MgBe2P2 (P-3m1), bands: hse06, direction: fastest, kelvin: 300, field: 100, length: 50, alpha: 0.37 | ensemble Monte Carlo (on r²SCAN's valleys corrected by HSE06, with an input set by hand) (remark: with an input chosen by hand, with couplings borrowed from higher states) | electron ⟨v⟩ over the first 50 nm travelled at F = 100 kV/cm 1.64 10⁷ cm/s | MC-simulated electron mobility μn along the applied field 400 cm²/(V s)
ordered Mg0.25Cd0.25Zn0.5S (I-42m) | ensemble Monte Carlo (on r²SCAN's valleys corrected by HSE06) | electron ⟨v⟩ over the first 50 nm travelled at F = 100 kV/cm 1.84 10⁷ cm/s | electron drift velocity under an applied field of 100 kV/cm 1.88 10⁷ cm/s
AgMg2GaS4 (Pmn21), bands: hse06, direction: fastest, kelvin: 300, field: 100, length: 50 | ensemble Monte Carlo (on r²SCAN's valleys corrected by HSE06) | electron ⟨v⟩ over the first 50 nm travelled at F = 100 kV/cm 1.70 10⁷ cm/s | MC-simulated electron mobility μn along the applied field 380 cm²/(V s)